hydroxylated (101) face of α-cristobalite SiO2 with 4.9 OH nm⁻² present as single silanols, band of the skeletal bend at N bonded to two C and Mo (mixed with the skeletal bend at Mo bonded to three N and O; one mode per cell) at the reacting site after the step O-H* + Mo(NtBu)2(NMe2)2 → O-Mo(NtBu)2(NMe2)* + HNMe2, cell area 1.6 nm² | PBEsol (remark: not checked against measurements; the product may have lower forms) | integrated IR absorption intensity per cell, polarised along the surface normal: 0.5 km/mol
Si(001)-2x1 with a chemisorbed H layer, band of the wag of SiH2 bonded to two Si (one mode per cell) at the reacting site before the step H* + H* → H2(g) (with one atom from each of two neighbouring top atoms that aren't dimerised (SiH-H and GeH-H); each site atom also has an outer H), cell area 2.4 nm² | rev-vdW-DF2 (remark: not checked against measurements) | integrated IR absorption intensity per cell, polarised along the surface normal: 0.0 km/mol